DFT results

| Crystal | Symmetry | System | Theory | Remark | Result |
|---|---|---|---|---|---|
| Hf3NbN4 | R-3m | -3% biaxial strain in the (0001) plane | DFT (PBE) | doubtful | DOS near E_F (about ±0.2 eV) 0.357 states/eV per atom; energy relative to the unstrained structure 30.71 meV atom⁻¹ |
| VPBr | - | atomically thin sheet, under an in-plane biaxial strain of +2% | DFT (LDA) | - | DOS near E_F (about ±0.2 eV) 0.969 states/eV per atom |
| cubic Pb4C3Ge | P-43m | +0.75% uniaxial strain parallel to [110] | DFT (PBE) | - | DOS near E_F (about ±0.2 eV) 0.205 states/eV per atom; energy relative to the unstrained structure 0.311 meV atom⁻¹; uniaxial stress (+ tensile, − compressive) 0.656 GPa |
| CuAl | Pm-3m | on the lattice of RhAl | DFT (LDA) | - | DOS near E_F (about ±0.2 eV) 0.325 states/eV per atom; mean carrier speed at the Fermi energy 9.025 10⁵ m/s; C11 110.2 GPa; C12 123.8 GPa; C44 44.29 GPa |
| orthorhombic FeB4 | Pnnm | - | DFT (r2SCAN) | - | DOS near E_F (about ±0.2 eV) 0.291 states/eV per atom |
| tetragonal Pb2BiNbO6 | P4/mmm | lattice parameters set to Ba2BiNbO6 values | DFT (PBE) | - | DOS near E_F (about ±0.2 eV) 0.161 states/eV per atom |
| orthorhombic BaSrRu2O6 | Imm2 | - | DFT (r2SCAN) | - | DOS near E_F (about ±0.2 eV) 0.214 states/eV per atom; spin polarization near the Fermi level -92.57 %; largest local spin magnetic moment μ_spin 1.085 μ_B |
| AgCu5Sn2 | Pmm2 | -1.6% biaxial strain in the (001) plane | DFT (LDA) | - | DOS near E_F (about ±0.2 eV) 0.271 states/eV per atom |
| orthorhombic AuIn8Sb | C222 | lattice parameters set to AuSn8Sb values | DFT (PBE) | - | DOS near E_F (about ±0.2 eV) 0.522 states/eV per atom |
| rhombohedral LiOsO3 | R-3c | ε_biax = +3% in the (0001) plane | DFT (r2SCAN) | - | DOS near E_F (about ±0.2 eV) 0.510 states/eV per atom; energy relative to the unstrained structure 15.78 meV atom⁻¹; mean biaxial stress (tension positive) 8.451 GPa |
| hexagonal TaHfC2 | P-6m2 | - | DFT (PBE) | - | DOS near E_F (about ±0.2 eV) 0.286 states/eV per atom; mean carrier speed at the Fermi energy 6.078 10⁵ m/s |
| Heusler Ni2ZnGe | - | - | RPBE | - | DOS near E_F (about ±0.2 eV) 0.588 states/eV per atom; mean carrier speed at the Fermi energy 5.263 10⁵ m/s |
| bcc Rb | - | - | DFT (r2SCAN) | - | DOS near E_F (about ±0.2 eV) 0.822 states/eV per atom; mean carrier speed at the Fermi energy 8.247 10⁵ m/s |
| Nb2Cd3As4 | P-43m | - | DFT (PBEsol) | - | DOS near E_F (about ±0.2 eV) 0.703 states/eV per atom |
| IrO2 | P42/mnm | -2% uniaxial strain along [110] | DFT (PBEsol) | - | DOS near E_F (about ±0.2 eV) 0.463 states/eV per atom; energy relative to the unstrained structure 6.631 meV atom⁻¹; uniaxial stress (+ tensile, − compressive) -10.23 GPa |
| tetragonal GeGa2Se2Te2 | I-4m2 | - | DFT (r2SCAN) | - | DOS near E_F (about ±0.2 eV) 0.362 states/eV per atom |